orthorhombic TiNbGaAl (space group Pmmm, No. 47) ((100) plane strained biaxially by +2%, remaining dimensions unchanged) was studied in DFT-HSE06, where its avg. Fermi velocity vF equals 6.128 10⁵ m/s, its E_strained − E_unstrained equals 11.98 meV atom⁻¹ and its average in-plane stress (tensile positive) equals 5.608 GPa.

tetragonal Ba2HfS2Se2 (space group I4/mmm, No. 139) ((001) in-plane biaxial strain of +1.2%) was studied in SG4, where its E_strained − E_unstrained equals 3.459 meV atom⁻¹ and its average in-plane stress (tensile positive) equals 1.668 GPa.

Within SCAN, tetragonal KLi2SbS4 (space group I-42m, No. 121) (sheared by +4.5% between the [110] and [001] axes) is found to have a calculated minimum vertical band gap of 2.445 eV.

Within rev-vdW-DF2, ScFeCo2C (space group P4/mmm) is found to have a total magnetic moment per atom of 0.20 μB per atom.

cubic Ta2WCu (space group Fm-3m, No. 225) was studied in EAM (force field) (remark: without LO-TO splitting), where its ω_max(Γ) equals 195 cm-1.

cubic YGaF6 (space group Fm-3m, No. 225) ((001) in-plane biaxial strain of -2%) was studied in PET-MAD-S 1.6+D3(BJ) (machine-learned potential), where its volume per atom equals 16.1 Å^3/atom.

monoclinic Cs2Li3I5 (space group C2/m, No. 12) (at a pressure of 4 GPa) was studied in N12-SX, where its calculated bandgap energy equals 4.58 eV.

tetragonal ZrNi6Al (space group P4/mmm, No. 123) (at a pressure of 4 GPa) was studied in AM05, where its electronic DOS in a window of about ±0.2 eV centered on the Fermi energy equals 0.729 states/eV per atom.